Computed values

(11-20) rhombohedral Al2PtBa2 surface (space group R-3m), thickness t = 4.3 Å by HSE06 => density of states within about 0.2 eV of the Fermi level 0.785 states/eV per atom
(010) orthorhombic GaZn3Cu surface (space group Cmcm), thickness t = 5.7 Å by LDA (remark: doubtful) => density of states within about 0.2 eV of the Fermi level 0.243 states/eV per atom
(100) tetragonal Fe4ZrSi2 surface (space group P42/mnm), thickness t = 10.3 Å by r2SCAN => density of states within about 0.2 eV of the Fermi level 0.605 states/eV per atom, spin polarisation near the Fermi level -14.58 %, largest spin moment on one atom 3.052 μB
(11-20) hexagonal NiCo surface (space group P-6m2), thickness t = 7.4 Å by LDA => density of states within about 0.2 eV of the Fermi level 1.476 states/eV per atom, spin polarisation near the Fermi level -80.17 %, largest spin moment on one atom 1.869 μB